Interstitial Pt in low quartz (silicon(IV) oxide) (M_tot = 0 μ_B at q = 0, M_tot = 1 μ_B at q = -1) was studied in r²SCAN (remark: one charge is never the lowest (negative U); from an extrapolated curve; such values missed their lab check), where its relaxation energy (charge -1, from the geometry of charge 0) equals 2.12 eV.

Within HSE06 + Boltzmann transport with a constant relaxation time, Pt5CdP in P4/mmm (r2SCAN structure) (remark: the same calculation in r2SCAN missed its lab check on Hall coefficients for a constant mean free path; a component's sign depends on the scattering that is assumed) is found to have an ordinary weak-field Hall coefficient at 295 K (negative if electron-like) (field along a) of 2.04 ×10⁻¹⁰ m³/C, an ordinary weak-field Hall coefficient at 295 K (negative if electron-like) (field along c) of 0.334 ×10⁻¹⁰ m³/C and an ordinary weak-field Hall coefficient at 295 K (negative if electron-like) (averaged over directions) of 1.47 ×10⁻¹⁰ m³/C.

An N atom (in C8H25HfN4; bonded to H, 2 C and Hf; donating 2 H bonds to O) of reacted Hf(NMe2)4 (turned into C8H25HfN4 (with H from the slab, on O)) on 4H-SiC(0001), with one OH on each top Si atom (coverage 1.02 per nm²) was studied in r2SCAN ΔSCF on r2SCAN+rVV10 geometries (remark: not checked against measurements; an idealized termination; other products may be lower), where its core-level N 1s binding-energy shift (relative to N bonded to 2 C and Hf in gaseous Hf(NMe2)4) equals 2.01 eV, its initial-state part of the N 1s shift (relative to N bonded to 2 C and Hf in gaseous Hf(NMe2)4) equals 2.55 eV and its final-state (screening) part of the N 1s shift (relative to N bonded to 2 C and Hf in gaseous Hf(NMe2)4) equals -0.54 eV.

a free-standing (001) film of 6 cation layers cut from tetragonal (P42/nmc) Hf0.5Zr0.5O2 (indexed on a 3.6 × 3.6 × 5.2 Å cell, Hf and Zr in alternate planes, with 4 H2O taken up on each face per 26 Å² cell) was studied in one-shot HSE06 on r2SCAN+rVV10 orbitals and geometries (remark: the same calculation in r2SCAN+rVV10 missed its lab check; the film left that phase as it relaxed, and what it became depends on the search), where its energy change from the bare film (per H2O taken up, negative if favorable) equals -0.861 eV.

Within HSE06+rVV10 on r2SCAN+rVV10 geometries, single Sc atom on free-standing pristine h-BN monolayer (remark: the same calculation in r2SCAN+rVV10 missed its lab check) is found to have a binding energy (at its deepest site, against the free atom, positive if bound) of 0.29 eV and an energy relative to the free atom (at the transition state for passing through) of 5.14 eV.

Within PBEsol on HSE06 geometries, interstitial H (charge -1; 3.0 Å into the amorphous SiO2 from the interface; nearest its centre are H at 0.0 Å, Si at 1.5 Å and O at 2.4 Å) in a stack of amorphous HfO2 on amorphous SiO2 (remark: atoms' shifts narrowly missed their lab check; one small model of the interface; includes a wider rearrangement of the stack) is found to have an initial-state Si 2p binding-energy shift caused by the defect (one atom 1.5 Å from the defect's centre) of -0.90 eV, an initial-state O 1s binding-energy shift caused by the defect (one atom 2.4 Å from the defect's centre) of -0.60 eV, an initial-state O 1s binding-energy shift caused by the defect (one atom 2.5 Å from the defect's centre) of -1.18 eV, an initial-state O 1s binding-energy shift caused by the defect (one atom 2.6 Å from the defect's centre) of 0.03 eV, an initial-state O 1s binding-energy shift caused by the defect (one atom 2.7 Å from the defect's centre) of -0.33 eV and an initial-state O 1s binding-energy shift caused by the defect (one atom 2.9 Å from the defect's centre) of -0.21 eV.

Within LDA + Kubo-Greenwood on PBEsol geometries, vacancies created by randomly removing Ti atoms in tetragonal Al3Ti (titanium trialuminide) in I4/mmm (D0₂₂ structure, 6.2 defects per 100 lattice sites, i.e. 25% of the Ti sublattice, static lattice, directionally averaged) (remark: not checked against measurements) is found to have a residual resistivity of 138 μΩ cm and a residual resistivity per defect concentration of 22 μΩ cm per % of sites.

Within r²SCAN, hexagonal ZnO (P63mc) in which Si substitutes for 1.39% of the Zn (dopant concentration 5.9×10²⁰ cm⁻³) (periodic neutral impurities, r2SCAN lattice of the undoped host, spin-orbit coupling neglected) (remark: not checked against measurements) is found to have a band velocity relative to the undoped band's (corrected for the array's band folding, at the Fermi surface) of 1, a spectral weight kept by the unfolded band (at the Fermi surface) of 97 %, a share of the band on Si (at the Fermi surface) of 0.3 % and a share of the band on the replaced atom before doping (at the Fermi surface) of 0.6 %.